DFT results

Q: What does B3LYP-D4/C-PCM with no outer waters give for aqueous [Cr(NH2OH)(OH)(H2O)4]²⁺ (octahedral, quartet, ligand bound by 1 O on N, protonated at amine N; ligand, in any protonation state: hydroxylamine)?
A: The bond length from Cr to the ligand's O on N is 1.936 Å, the bond length from Cr to hydroxide is 1.877 Å, the shortest bond length from Cr to water is 2.034 Å and the longest bond length from Cr to water is 2.073 Å.